First-principles data

CoNi4Pd in P3m1, under uniaxial strain of +2.4% in the [11-20] direction, other dimensions fixed by DFT (PBEsol) => theoretical VBM–CBM gap 0.00 eV